{"formula": "ZnO", "sg": "P3m1", "case": "-1.2% uniaxial strain along [11-20]", "xc": "GGA-PBEsol", "computed bandgap energy [eV]": 0.6, "lab value": "unstrained ZnO (wurtzite, P63mc): band gap 3.37 eV (bulk)"}